Simulation summary

Compound, Case, Functional, Remark, Result
gaseous BH(CO), name: carbonylhydridoboron, ωB97M-V//ωB97X-D3(BJ), -, B 2p weight in the excess-electron MO of the relaxed anion 51 %; O 2p weight in the excess-electron MO of the relaxed anion 24 %; C 2p weight in the excess-electron MO of the relaxed anion 21 %; fraction of the relaxed anion's excess-electron orbital outside the occupied free-atom shells 4 %; rms radius of the anion orbital holding the extra electron after geometry relaxation 1.7 Å
gaseous B(SH)3, name: tris(sulfanyl)borane, ωB97M-V//ωB97X-D3(BJ), the ion is at best metastable, B 2p weight in the excess-electron MO of the relaxed anion 41 %; S 3p weight in the excess-electron MO of the relaxed anion 22 %; H 1s weight in the excess-electron MO of the relaxed anion 10 %; B 2s weight in the excess-electron MO of the relaxed anion 8 %; fraction of the relaxed anion's excess-electron orbital outside the occupied free-atom shells 18 %; rms radius of the anion orbital holding the extra electron after geometry relaxation 2.1 Å
gaseous BCl2(NHtBu), name: (tert-butylamino)dichloroborane, ωB97M-V//ωB97X-D3(BJ), the ion is at best metastable, B 2p weight in the excess-electron MO of the relaxed anion 38 %; B 2s weight in the excess-electron MO of the relaxed anion 18 %; Cl 3p weight in the excess-electron MO of the relaxed anion 17 %; N 2p weight in the excess-electron MO of the relaxed anion 6 %; H 1s weight in the excess-electron MO of the relaxed anion 5 %; fraction of the relaxed anion's excess-electron orbital outside the occupied free-atom shells 14 %
gaseous BF2Br, name: bromodifluoroborane, ωB97M-V//ωB97X-D3(BJ), the ion is at best metastable, B 2p weight in the excess-electron MO of the relaxed anion 32 %; B 2s weight in the excess-electron MO of the relaxed anion 29 %; Br 4p weight in the excess-electron MO of the relaxed anion 14 %; F 2p weight in the excess-electron MO of the relaxed anion 11 %; fraction of the relaxed anion's excess-electron orbital outside the occupied free-atom shells 14 %; rms radius of the anion orbital holding the extra electron after geometry relaxation 1.9 Å
gaseous BCl2(NEtMe), name: dichloro(ethylmethylamino)borane, ωB97M-V//ωB97X-D3(BJ), the ion is at best metastable, B 2p weight in the excess-electron MO of the relaxed anion 38 %; B 2s weight in the excess-electron MO of the relaxed anion 17 %; Cl 3p weight in the excess-electron MO of the relaxed anion 14 %; N 2p weight in the excess-electron MO of the relaxed anion 11 %; fraction of the relaxed anion's excess-electron orbital outside the occupied free-atom shells 16 %; rms radius of the anion orbital holding the extra electron after geometry relaxation 2.1 Å